First-principles data

Crystal, Case, Functional, Result
gaseous Ru(CO)3(OH2)⁺, "doublet, cation of: aquatricarbonylruthenium", ωB97X-D3(BJ), shortest central atom–ligand distance d(Ru–C) 1.885 Å; center-to-ligand d_max(Ru–C) 1.996 Å; Ru–O distance (center to ligand) 2.177 Å; θ_min(C–Ru–C) 88 °; largest C–Ru–C bond angle 177 °; minimum bond angle θ(C–Ru–O) 92 °
gaseous Ru(CO)4(CNMe)⁻, "doublet, in loosely held pieces, anion of: tetracarbonyl(methyl isocyanide)ruthenium", ωB97X-D3(BJ), closest Ru-C distance 1.881 Å
gaseous Ru(allyl)Cl(CO)⁻, "doublet, anion of: (allyl)(carbonyl)chlororuthenium", ωB97X-D3(BJ), shortest central atom–ligand distance d(Ru–C) 1.844 Å; center-to-ligand d_max(Ru–C) 2.227 Å; R_Ru–Cl 2.422 Å; angle subtended at Ru by C and Cl 99 °; C-Ru-allyl angle 128 degrees; Cl-Ru-allyl angle 132 degrees
gaseous Ru(CO)3(CNMe)⁺, "doublet, cation of: tricarbonyl(methyl isocyanide)ruthenium", ωB97X-D3(BJ), shortest central atom–ligand distance d(Ru–C) 1.971 Å; center-to-ligand d_max(Ru–C) 2.055 Å; θ_min(C–Ru–C) 89 °; largest C–Ru–C bond angle 180 °
gaseous Ru(C2H4)(CO)4, name: tetracarbonyl(ethylene)ruthenium, ωB97X-D3(BJ), shortest central atom–ligand distance d(Ru–C) 1.942 Å; center-to-ligand d_max(Ru–C) 2.193 Å; θ_min(C–Ru–C) 92 °; largest C–Ru–C bond angle 173 °; smallest C-Ru-C2H4 angle 87 degrees; largest C-Ru-C2H4 angle 126 degrees